Compound; Method; Total energy change from the initial state [eV]
Si: silicon with 3 B, 1 N and 1 H added, and 3 Si removed, in charge state −2, structure 6e9739; PBEsol; 0.17
HfO2: monoclinic HfO2 with 1 F and 2 H added, and 1 O removed, in charge state +1, structure 3a0e9e; PBEsol; 0.05